* Ir3Ge (I4/mcm): r²SCAN a-axis lattice constant 5.290 Å, lattice constant c 8.197 Å, crystal density 18.80 g cm⁻³, mean NN distance 2.523 Å, average nearest-neighbor distance around Ge (CN = 8) 2.564 Å
* permingeatite (Cu3SbSe4), Hf on the Sb site (Hf_Sb), 1 in every 4 substituted: r2SCAN+SOC (remark: doubtful: it includes the strain energy of another functional's geometry) energy of substitution -3.02 eV
* NaCuF3 (sodium trifluorocuprate) (Pnma), (100)-oriented surface, t_film = 8.3 Å: r²SCAN magnetic moment per atom 0.20 μB/atom
* Zr6N5 (C2/m): vdW-DF-C09 (remark: doubtful: it includes the strain energy of another functional's geometry) formation enthalpy -2.09 eV atom⁻¹
* Sr2Rh3Sn (R-3m), Pb on the Sn site (Pb_Sn), 1 in every 4 substituted: PET-OMat-S (machine-learned potential) energy of substitution 0.86 eV
* NpTe (Fm-3m), (110) surface, 8.6 Å film: r²SCAN magnetic moment per atom 2.33 μB/atom
* In2Al (C2/c): r²SCAN formation enthalpy 0.09 eV atom⁻¹
* Hf5Ti3Ru2 (P1): PBEsol average DOS within approximately ±0.4 eV of the Fermi level 1.100 states/eV per atom, mixing energy relative to Ti4Ru and Hf4Ru in the I4/m structure 31.37 meV per atom
* GeSbSe (C2/m), 2D sheet, 2-layer: rev-vdW-DF2 electron affinity 4.63 eV
* LaPdHg (P-62m), (10-10)-oriented surface, t_film = 20.0 Å: HSE06 average DOS within approximately ±0.2 eV of the Fermi level 0.619 states/eV per atom
* orthorhombic Pt3Si, (100)-oriented surface, t_film = 8.3 Å: HSE06 (remark: doubtful: it includes the strain energy of another functional's geometry) surface energy γ 1.81 J m⁻²
* stannite copper cadmium germanium selenide, Na on the Cd site (Na_Cd), 1 in every 4 substituted: LAK (remark: doubtful: it includes the strain energy of another functional's geometry) energy of substitution -0.38 eV
* PbCdSn2Se4 (Pm), neutral Sn vacancy (V_Sn) (site 2 of 2), relative to the pure elements, supercell of 32 atoms: LDA (remark: doubtful: it includes the strain energy of another functional's geometry) E_f 1.47 eV
* PdPt2NiGe2 (P3m1), Ir on the Pt site (Ir_Pt) (next to 4 Ge, 3 Pd and 3 Pt), 1 in every 12 substituted: r²SCAN energy of substitution 0.44 eV
* TaWN (P4/nmm), (100)-oriented surface, t_film = 9.2 Å: HSE12s work function 3.79 eV
* Na4C4P3N (Fmm2): PBEsol atomic volume 20.4 Å3/atom
* Ti4CoPd (P4/mmm), (101)-oriented surface, t_film = 11.4 Å: PBEsol surface energy γ 2.26 J m⁻²
* Ta5Mo3 (Pmm2), W on the Mo site (W_Mo) (next to 2 Mo and 6 Ta), 1 in every 12 substituted: r²SCAN energy of substitution 0.18 eV
* Pt2CuAl3 (P-4m2), neutral Al-on-Pt antisite (next to 6 Al and 2 Cu), 24-atom cell: r2SCAN+SOC average DOS within approximately ±0.4 eV of the Fermi level 0.382 states/eV per atom
* RuFeCoGa (F-43m): PBEsol bulk modulus B 224 GPa
* La3Ag4Sn2Ge2 (C2/m), In on the Sn site (In_Sn), 1 in every 6 substituted: SOGGA average DOS within approximately ±0.4 eV of the Fermi level 0.347 states/eV per atom
* HgZnTe2 (Pmn21), Sb substituting for Te (next to 3 Hg and 1 Zn), 1 in 16: rev-vdW-DF2 (remark: doubtful: it includes the strain energy of another functional's geometry) energy of substitution 1.17 eV
* ScHf2ZrN4 (P2/m), neutral Hf on the Sc site (Hf_Sc), relative to the pure elements, supercell of 32 atoms: r²SCAN (remark: doubtful) E_f 0.92 eV
* Cd4SSe3 (Pmn21): r²SCAN a-axis lattice constant 8.590 Å, length of lattice vector b 7.439 Å, lattice constant c 6.999 Å